* RuTiSr₂O₆ (I4/m, No. 87), neutral O vacancy (V_O) (site 2 of 2), simulation box of 30 atoms: DFT-PBE average DOS within approximately ±0.4 eV of the Fermi level 0.542 states/eV per atom
* Ti₂CGe MAX phase, substitutional Al on the Ge site (Al_Ge), 25% Al-doped: DFT-PBEsol average DOS within approximately ±0.4 eV of the Fermi level 0.393 states/eV per atom
* PdAg₃ (Pm3̄m, No. 221): WC average DOS within approximately ±0.4 eV of the Fermi level 0.294 states/eV per atom
* Sn₂TiSSe₅ (Cm, No. 8), substitutional Bi on the Sn site (Bi_Sn) (next to 1 S and 5 Se), on 1 of 6 sublattice sites: r2SCAN+rVV10 average DOS within approximately ±0.4 eV of the Fermi level 0.225 states/eV per atom
* Hf₈N₅ (P4̄m2, No. 115), neutral N vacancy (V_N) (site 4 of 4), simulation box of 26 atoms: DFT-r2SCAN average DOS within approximately ±0.4 eV of the Fermi level 0.403 states/eV per atom
* Pd₂CaSi₂ (I4/mmm, No. 139), neutral Si vacancy (V_Si), simulation box of 25 atoms: TPSS average DOS within approximately ±0.4 eV of the Fermi level 0.496 states/eV per atom
* HfZrC2 (P4/mmm), Sc substituting for Zr, 1 in 8: DFT-PBEsol average DOS within approximately ±0.4 eV of the Fermi level 0.159 states/eV per atom
* Ga₅N₂P₂As (R3m, No. 160), neutral H interstitial defect (Hᵢ), simulation box of 40 atoms: DFT-PBE average DOS within approximately ±0.4 eV of the Fermi level 0.086 states/eV per atom